Computed values

At the DFT-r2SCAN level, the (100) surface of YCoSi2 (P21/m) shows a surface energy of 1.57 J/m2.